Computed values

crystal & system & method & remark & result \\
\hline
atomistic model 4 of SiO₂ on the basal planes of 4H-SiC & O atom (bonded to 1 H at 1.00 Å and 2 Si at 1.75 to 1.78 Å; bonded to the added H; 0.9 Å into the amorphous SiO2 from the interface at the Si face (0001) of 4H-SiC) at a regular C-C bond with added H (charge +1; 0.2 Å into the 4H-SiC from the interface at the Si face (0001) of 4H-SiC) in a stack & PBEsol ΔSCF on HSE06 geometries & atoms' shifts narrowly missed their lab check; one small model of the interface; the passivant doesn't stay bonded at the defect & O 1s binding energy shift relative to the average inside the defect-free amorphous SiO₂ 2.09 eV; O 1s core-level shift in the initial-state approximation, relative to the average for atoms inside the amorphous SiO₂ in the absence of the defect 2.59 eV; O 1s CLS, screening part (ref. mean line inside defect-free a-SiO₂) -0.50 eV \\
am-InGaZnO₄ & O atom (of a hydroxyl; neighbours In at 2.23 Å (which has 5 O), In at 2.28 Å (6 O), In at 2.52 Å (6 O); H at 0.974 Å; 0.97 Å from the defect) at interstitial H (charge +1; as a hydroxyl; nearest metals In at 2.4 Å, In at 2.6 Å, Ga at 2.9 Å, In at 3.0 Å and Ga at 3.1 Å) & LAK ΔSCF on r2SCAN geometries & a learned potential made the glass; without the cell's charged background, about 0.2 eV higher per unit of positive charge & XPS chemical shift ΔE_b of the O 1s level relative to its mean in the defect-free film 1.61 eV \\